First-principles data

GGA-PBEsol run on Ga2In2N3As (No. 156), +1.6% [0001] uniaxial strain finished: average DOS within approximately ±0.2 eV of the Fermi level = 0.099 states/eV per atom, E(ε) − E(0) = 2.030 meV/atom, applied uniaxial stress (σ > 0 for tension) = 2.672 GPa
PBEsol+SOC run on MoGd2O6 (No. 121) finished: largest on-site spin moment = 6.742 Bohr magnetons, maximum absolute local orbital moment = 0.017 Bohr magnetons